First-principles data

TASK gives a Cd substitutional on Hg (Cd_Hg) (site 2 of 2) in beryllium mercury telluride BeHg3Te4 (I-42m, no. 121) (1 in 12) a calculated maximum bandgap in the neighbourhood of the Fermi energy of 0.807 eV and a calculated energy separation between the highest filled and lowest empty states of 0.807 eV. DFT (r2SCAN) gives a neutral N interstitial (N_i) in SrIr4Zn8 intermetallic (C2/m, no. 12) (26-atom cell, from the pure elements) an E_form of 1.35 eV.